Calculated properties

Calculations on the elementary step HCO* + * → CH* + O* on Ru(0001) with harmonic transition-state theory on rev-vdW-DF2 (remark: this method missed its lab check on barriers) yield a log₁₀ of the forward rate constant k_f (s⁻¹) at 200 °C of 4.7, a log₁₀ of the forward rate constant k_f (s⁻¹) at 300 °C of 6.1, a log₁₀ of the forward rate constant k_f (s⁻¹) at 400 °C of 7.2 and a log10 of the backward rate constant in site⁻¹ s⁻¹ at 300 °C and unit coverages of -5.5.

Calculations on the elementary step AlHI* + * → AlH* + I* on Mo(110) with harmonic transition-state theory on rev-vdW-DF2 (remark: this method missed its lab check on barriers; an adsorbate has partly split) yield a log₁₀ of the forward rate constant k_f (s⁻¹) at 200 °C of 12.1, a log₁₀ of the forward rate constant k_f (s⁻¹) at 300 °C of 12.1 and a log₁₀ of the forward rate constant k_f (s⁻¹) at 400 °C of 12.1.